compound & symmetry & case & theory & volume [Å³ per atom] \\
\hline
NaLi$_2$F$_3$ & Immm, orthorhombic & P = 6 GPa & SevenNet-l3i5 (machine-learned potential) & 9.2 \\